DFT results

compound; space group; system; theory; electron affinity [eV]
monoclinic Zn2Ti3O8(31-1) slab; C2/m, No. 12; O-terminated, with O and Ti beneath, from the bulk band edges; r2SCAN; 4.67
tetragonal SCBO(101) slab; I-42m, No. 121; O-terminated, with Cu beneath, from the bulk band edges; r2SCAN; 3.70
orthorhombic RbLiO(001) slab; Pnma, No. 62; Rb-terminated, with O beneath, from the bulk band edges; HSE06; -1.19
steedeite (NaMn2H2Si3BO11); -; (001) facet, terminated by H (out of NaH), with O, B, O, HO, O, O, Na (out of NaH), Si, Si and O beneath, from the bulk band edges; r2SCAN+U; 2.99
tetragonal Cu4TiTe4(112) slab; I-42m, No. 121; Ti-terminated, with 4 Te beneath, from the bulk band edges; r2SCAN; 3.17
orthorhombic Mg2CdS3(132) slab; Fdd2, No. 43; Mg2CdS3-terminated, with Mg2CdS3 beneath, from the bulk band edges; r2SCAN; 3.58
tetragonal HfNbO4(100) slab; I4_1md, No. 109; O-terminated, with HfNbO2 beneath, from the bulk band edges; HSE06; 3.54
MgHg3Te4; P-43m; (210) surface, ending in Hg (out of MgHg) over half a plane of Te, half a plane of Hg and 2 Te, from the bulk band edges; r2SCAN+rVV10; 4.77
tetragonal Al2TeSe4(110) slab; I4/m, No. 87; terminated by half a plane of Te, with Se beneath, from the bulk band edges; r2SCAN+rVV10; 3.66
orthorhombic AgMnSnS4(011) slab; Imma, No. 74; Ag-terminated, with 3 S beneath, from the bulk band edges; r2SCAN; 6.04
α-quartz germania(10-10) slab; -; Ge-terminated, with O beneath, from the bulk band edges; HSE06; 5.55
orthorhombic Hg2GeO4(111) slab; Fddd, No. 70; Hg-terminated, with O beneath, from the bulk band edges; HSE06; 4.54
monoclinic Ba2SrCaSe4(10-1) slab; P2/m, No. 10; Se-terminated, with BaSr beneath, from the bulk band edges; r2SCAN+rVV10; 2.22
PbFe2(AsO4)2(OH)2; C2/m; (001) surface, ending in half a plane of PbO2 over As, from the bulk band edges; r2SCAN+U; 4.69
pyroxene SrCoGe2O6(010) slab; -; terminated by 2 O, with Sr beneath, from the bulk band edges; r2SCAN+U; 3.57
Zn2Sn2SbAs3; C2; (001) surface, ending in half a plane of Sb over Zn, from the bulk band edges; HSE06; 4.00